Calculated properties

We ran r2SCAN+rVV10 on rhombohedral CuAlO2(11-20) covered by orthorhombic PbO(100) and found that its work of separation per unit area is 0.573 J/m2, its shortest nearest-neighbour distance across the interface is 1.82 angstrom and its dipole potential step across the interface is -0.983 eV.

We ran r2SCAN+rVV10 on Pnma Fe3C(110) on R-3m KYS2(10-14) (remark: this method failed a lab check: work of separation) and found that its work of separation per unit area is 1.40 J/m2.

We ran r2SCAN+rVV10 on the Ru(0001)/MoC(10−10) (tungsten carbide type) interface and found that its interface separation energy is 5.44 J/m2, its adhesion energy Wad (capped at twice the metal's surface energy) is 5.44 J/m2, its wetting angle is 47.2 degrees and its metal–substrate distance is 1.58 angstrom.

We ran r2SCAN+rVV10 on zinc-blende BN(110) covered by orthorhombic Ba2ZnAs2(010) and found that its work of separation per unit area is 0.507 J/m2, its shortest nearest-neighbour distance across the interface is 3.01 angstrom and its dipole potential step across the interface is -1.29 eV.

We ran r2SCAN+rVV10 on orthorhombic Sr3Sn2O7(100) covered by chalcopyrite MgGeAs2(100) and found that its work of separation per unit area is 1.09 J/m2, its shortest nearest-neighbour distance across the interface is 1.85 angstrom and its dipole potential step across the interface is 2.31 eV.

When triclinic In4Sn3O12(001) covered by tetragonal CuAlS2(110) is calculated with r2SCAN+rVV10, the work of separation per unit area is 1.33 J/m2, the shortest nearest-neighbour distance across the interface is 1.75 angstrom and the dipole potential step across the interface is 0.447 eV.

When tetragonal Ba2HfS4(001) covered by cubic KCl(100) is calculated with r2SCAN+rVV10, the work of separation per unit area is 0.292 J/m2, the shortest nearest-neighbour distance across the interface is 3.03 angstrom and the dipole potential step across the interface is -0.364 eV.

When cubic BaSnO3(100) covered by tetragonal Cu2ZnSnSe4(100) is calculated with r2SCAN+rVV10, the work of separation per unit area is 0.492 J/m2, the shortest nearest-neighbour distance across the interface is 1.84 angstrom and the dipole potential step across the interface is 0.710 eV.

When Cmce KO(010) on Fm-3m KBr(100) is calculated with r2SCAN+rVV10, the work of separation per unit area is 0.536 J/m2, the shortest nearest-neighbour distance across the interface is 2.58 angstrom and the dipole potential step across the interface is -0.796 eV.

We ran r2SCAN+rVV10 on monoclinic Bi2In4S9(001) covered by half-Heusler YNiSb(110) and found that its work of separation per unit area is 1.42 J/m2, its shortest nearest-neighbour distance across the interface is 2.25 angstrom and its dipole potential step across the interface is -0.991 eV.

We ran r2SCAN+rVV10 on monoclinic LaNbO4(010) covered by fcc Cu(111) (remark: this method failed a lab check: work of separation) and found that its work of separation per unit area is 0.848 J/m2.

We ran r2SCAN+rVV10 on hexagonal AlB2(10-12) covered by cubic LaTe(100) and found that its work of separation per unit area is 1.74 J/m2, its shortest nearest-neighbour distance across the interface is 2.53 angstrom and its work function of LaTe minus that of AlB2 is -2.17 eV.

We ran r2SCAN+rVV10 on rhombohedral LiCoO2(10-14) covered by hexagonal PtSn(10-10) (remark: this method failed a lab check: work of separation) and found that its work of separation per unit area is 1.14 J/m2.

We ran r2SCAN+rVV10 on trigonal SnS2(0001) covered by hexagonal WSe2(0001) and found that its work of separation per unit area is 0.279 J/m2, its shortest nearest-neighbour distance across the interface is 3.53 angstrom and its dipole potential step across the interface is -0.218 eV.

We ran r2SCAN+rVV10 on cubic RbH(100) covered by cubic PbSe(100) and found that its work of separation per unit area is 0.473 J/m2, its shortest nearest-neighbour distance across the interface is 2.94 angstrom and its dipole potential step across the interface is 2.17 eV.

When R-3m Ge4As2Te7(0001) on P-3m1 CaMg2Sb2(0001) is calculated with r2SCAN+rVV10, the work of separation per unit area is 0.458 J/m2, the shortest nearest-neighbour distance across the interface is 2.98 angstrom and the dipole potential step across the interface is 0.119 eV.